Within r²SCAN+rVV10, fluorinated bixbyite Y2O3(111), with 3.1 bridging F per nm² (1.94 nm² cell) is found to have a highest occupied level of the slab's upper half (relative to vacuum) of -6.03 eV and a lowest unoccupied level of the slab's upper half (relative to vacuum) of -1.80 eV.

initially bare bixbyite In2O3(111), after adsorbing 6.8 HCl per nm² (1.78 nm² cell) was studied in HSE06//r²SCAN+rVV10 (remark: a rebuilt layer, which a real surface needn't reach), where its highest occupied level of the slab's upper half (relative to vacuum) equals -8.78 eV and its lowest unoccupied level of the slab's upper half (relative to vacuum) equals -4.97 eV.